DFT results

| compound | symmetry | case | functional | mean nearest-neighbour (NN) spacing [angstrom] | average distance from the In site to its 8 nearest neighbors [angstrom] |
|---|---|---|---|---|---|
| Co₂FeIn | No. 225 | on the lattice of Co2FeAl | GGA-PBEsol | 2.443 | 2.443 |